a short-circuited metal-ferroelectric-metal capacitor with (001)-oriented Pca21 Hf0.5Zr0.5O2 and RuAl(110) electrodes (8 cation planes thick, ordered alloy, CsCl-type RuAl strained to fit the film, abrupt single-domain model, polarization counted from cubic fluorite, with 1 O added for each outermost cation at its top interface, polarized toward the top interface, at the interface that the polarization points away from) was studied in r2SCAN+rVV10 (remark: not checked against measurements), where its areal density of contacts from the film's O to the electrode's Al equals 7.6 per nm², its shortest length of contacts from the film's O to the electrode's Al equals 1.83 Å, its mean length of contacts from the film's O to the electrode's Al equals 1.86 Å, its areal density of contacts from the film's O to the electrode's Ru equals 11.4 per nm², its shortest length of contacts from the film's O to the electrode's Ru equals 2.14 Å and its mean length of contacts from the film's O to the electrode's Ru equals 2.22 Å.